Computed values

Crystal	System	Method	Remark	ΔEB(Ga 1s, initial state) with respect to the pristine-film Ga average [eV]	Initial-state ΔBE(Ga 1s) vs. the same atom without the defect [eV]
a-InGaZnO4 cooled at a rate of 3 × 10¹² K/s	Ga atom (bonded to 4 O; to 5 O without the defect; 3.45 Å from the defect) at interstitial H (charge -1; as H on metal; nearest metals In at 1.8 Å, Ga at 2.1 Å, Ga at 2.6 Å, Ga at 2.8 Å and Ga at 2.8 Å)	DFT (r2SCAN)	not checked against measurements; a learned potential made the glass; usually not the lowest form at this charge; includes a lasting rearrangement of the glass; without the cell's charged background, about 0.2 eV higher per unit of positive charge; with the core hole its sign may differ	0.45	0.05